Simulation summary

At the r²SCAN level, the Br_Se defect in a sheet of NiSe2 (with 3.12% bromine) shows an ionization energy of 5.2 eV.
At the GGA-PBEsol level, a (100)-oriented NaRbS surface [P4/nmm] (9.3 Å thick film) shows an ionization energy of 3.5 eV.
According to rVV10, a nanosheet of Bi2S4Sb4Te5 [Cm] (N = 2 layers) (remark: doubtful) has an ionization energy of 5.2 eV.
At the HSE06+D3(BJ) level, a sheet of SnTeS4 [Pmn21] (4 layers) shows an ionization energy of 6.2 eV.
At the GGA-PBEsol level, a (110)-oriented CGeSi2 surface [Fmm2] (8.1 Å thick film) shows an ionization energy of 4.6 eV.
At the HISS level, a (100)-oriented GeHgK2Se4 surface [I-42m] (15.9 Å thick film) shows an ionization energy of 6.4 eV.
At the rev-vdW-DF2 level, a nanosheet of CuSeTl [P4/nmm] (N = 2 layers) shows an ionization energy of 3.3 eV.
At the r2SCAN+rVV10 level, the P_O defect (site 1 of 3) in a sheet of F2I2O6Sn (on 1 of 18 sublattice sites) (remark: doubtful) shows an ionization energy of 6.7 eV.
At the HISS level, a nanosheet of Hf2Se6Ti shows an ionization energy of 6.3 eV.
At the r²SCAN level, the (110) surface of In2GaAlSe6 [C2/c] (8.7 Å film) shows an ionization energy of 6.1 eV.
According to vdW-DF, a nanosheet of BaF12V2 [P1] (1 monolayer) has an ionization energy of 10.0 eV.
At the r²SCAN level, a (100)-oriented CaF6Ti surface [C2/m] (12.3 Å thick film) shows an ionization energy of 9.7 eV.
At the r²SCAN level, the (11-20) surface of BaCoF6 [R-3m] (10.9 Å film) shows an ionization energy of 8.7 eV.
At the GAM level, a (010)-oriented Br5SbSr4 surface [C2/m] (9.2 Å thick film) shows an ionization energy of 3.7 eV.
At the HSEsol level, a (010)-oriented F6In2Ti surface [C2/m] (7.5 Å thick film) shows an ionization energy of 6.8 eV.
According to HISS, a (100)-oriented β-Cl3CrRb surface (18.0 Å thick film) (remark: not the ground state) has an ionization energy of 5.9 eV.
According to HSE12, a (100)-oriented AlInSrTe4 surface [P4/nbm] (12.4 Å thick film) has an ionization energy of 6.2 eV.
According to r²SCAN, the (100) surface of HgTl4S2 [P-1] (11.6 Å film) has an ionization energy of 4.6 eV.
According to vdW-DF2, a (11-20)-oriented GaO3Si surface [P-31m] (9.4 Å thick film) has an ionization energy of 7.6 eV.
At the GGA-PBEsol level, a (010)-oriented O5Sr2Zn3 surface [Immm] (6.3 Å thick film) shows an ionization energy of 4.4 eV.
According to r²SCAN, a (110)-oriented AsCoO4 surface [Imma] (10.0 Å thick film) has an ionization energy of 6.5 eV.
According to SOGGA, a sheet of ScBiTe3 [R3m] (2 layers) (remark: doubtful) has an ionization energy of 5.8 eV.
According to GGA-PBEsol, a (010)-oriented AlNbO4 surface [P21212] (4.9 Å thick film) has an ionization energy of 6.6 eV.
At the vdW-DF2 level, a (010)-oriented Au2Se4SiSr surface [I222] (19.3 Å thick film) shows an ionization energy of 5.7 eV.
At the HSE06 level, a (100)-oriented Br2Cl4Rb2Ru surface [I4/mmm] (10.7 Å thick film) shows an ionization energy of 7.1 eV.
According to TASK, a (100)-oriented Ba2CaS3 surface [Immm] (6.4 Å thick film) has an ionization energy of 3.5 eV.
At the rVV10 level, a nanosheet of gamma-InSe [R3m] (N = 3 layers) shows an ionization energy of 5.6 eV.
According to BLYP, a (11-20)-oriented Br3CsSr surface [R-3] (8.1 Å thick film) has an ionization energy of 6.1 eV.
According to TASK, a nanosheet of GeSb2Te4 [Pbam] (N = 2 layers) has an ionization energy of 4.1 eV.
According to r²SCAN, a nanosheet of HfS2 has an ionization energy of 6.7 eV.
According to optB88-vdW, a (100)-oriented Hg3S4Sn surface [I-42m] (6.0 Å thick film) has an ionization energy of 5.6 eV.
At the HSE06+D3(BJ) level, a sheet of Mo3Re2S10 [Cm] (2 layers) (remark: doubtful) shows an ionization energy of 4.7 eV.